Simulation summary

When PdSe (space group P4<sub>2</sub>/m, #84) is calculated with PBEsol, the energy of formation is -0.32 eV per atom.